Computed values

In3AlP2As2 (#25) by r2SCAN meta-GGA => mass density 4.738 g/cm^3, ⟨d_NN⟩ 2.496 Å, lattice constant a 4.155 Å, lattice parameter b 8.351 Å, lattice parameter c 5.891 Å, mean bond length between the Al site and its 4 nearest neighbours 2.440 Å
Sr2LuMn3O7 (Pmmm) by PBE+U => cell volume per atom 14 A^3/atom
GaAlN2 (#156) by PW91 => compression modulus 178 GPa
AuBiF4 (Cmmm) by DFT (PBEsol) => effective mass of electrons 0.64 m0
Zn4S3O (#156), under biaxial strain of +2% in the (0001) plane by HSE06 hybrid DFT => calculated E_g^dir 2.227 eV
CdZnSeTe (#25), under biaxial strain of -1.6% in the (100) plane by SevenNet-l3i5+D3(BJ) (machine-learned potential) => strain energy 3.592 meV/atom, mean in-plane normal stress in the tension-positive convention -1.266 GPa
TaNbP2 (#156) by r2SCAN meta-GGA => average band velocity magnitude at E_F 2.213 10⁵ m/s
CdZnSSe (#25), ε_[001] = +1.6%, uniaxial by DFT (PBE) (remark: without LO-TO splitting) => highest phonon wavenumber at q = 0 (without LO–TO splitting) 255 1/cm
ilmenite TiFeO3 by WC => near-Fermi-level density of states (DOS, window half-width ≈ 0.2 eV) 0.395 states/eV per atom, degree of spin polarisation around E_F -100 %, largest atomic spin magnetic moment 3.515 μ_B; vs measured: ordered moment = 4 μB (for Fe, approximate, neutron diffraction)
Sr3AlNbO7 (#107), under biaxial strain of +0.5% in the (001) plane by DFT (PBE) => calculated E_g^dir 0.685 eV
In2O3 (indium(III) oxide) (#164) by PBE0 => calculated E_g^dir 2.652 eV; vs measured: In2O3 (cubic, Ia-3): band gap = 2.8 eV
Sr2HfFeO6 (#225), under biaxial strain of -0.8% in the (001) plane by AM05 => near-Fermi-level density of states (DOS, window half-width ≈ 0.2 eV) 0.363 states/eV per atom, degree of spin polarisation around E_F -100 %, largest atomic spin magnetic moment 1.688 μ_B
InGa2P3 (#119), [100]–[001] shear strain: +6.75% by DFT (PBEsol) => orientationally averaged effective hole mass (harmonic average) 0.202 m0, strain energy 17.35 meV/atom, shear stress τ 3.773 GPa
Y3TlZnP4 (#215) by DFT (PBE) => lowest q = 0 optical phonon frequency ν_opt (minus sign if imaginary) 50.86 1/cm, ε_∞ (isotropic average) 8.436
SnSi7 (#215), uniaxial [110] strain of +1.5%, laterally clamped by PET-OMat-S (machine-learned potential) (remark: without LO-TO splitting) => highest phonon wavenumber at q = 0 (without LO–TO splitting) 470 1/cm
Gd3Ni3Sb4 (#43) by PBE+U => cell volume per atom 22 A^3/atom
alpha-BiBO (#5), under biaxial strain of +2.25% in the (100) plane by mBJ (remark: doubtful) => orientationally averaged effective hole mass (harmonic average) 1.520 m0
h-BN (P63/mmc), -3% uniaxial strain along [11-20] by GW (G₀W₀@PBEsol) => calculated band gap 5.2 eV; vs measured: unstrained BN (hexagonal, P63/mmc): band gap = 6.4 eV (approximate)
Ba2ZrSnO6 (#123) by DFT (PBE) => ε(0) 31
Sn2SSe (#166), under biaxial strain of -1% in the (10-10) plane by PET-OMAD-S (machine-learned potential) => strain energy 0.995 meV/atom, mean in-plane normal stress in the tension-positive convention -0.615 GPa
TiNiSi2 (#123) by DFT (PBEsol) => lowest q = 0 optical phonon frequency ν_opt (minus sign if imaginary) 63.37 1/cm
Cs2PdI6 (#139), under biaxial strain of -0.5% in the (001) plane by MACE-MPA-0 (machine-learned potential) (remark: without LO-TO splitting) => highest phonon wavenumber at q = 0 (without LO–TO splitting) 196 1/cm
Sc4COCl4, 2D form, +1.5% in-plane biaxial strain by DFT (PBEsol) => near-Fermi-level density of states (DOS, window half-width ≈ 0.2 eV) 0.314 states/eV per atom, strain energy 4.175 meV/atom, avg. in-plane σ_2D (tension > 0) 2.421 N/m
NbMoReWS8 (Pmm2) by DFT-LDA => near-Fermi-level density of states (DOS, window half-width ≈ 0.4 eV) 0.358 states/eV per atom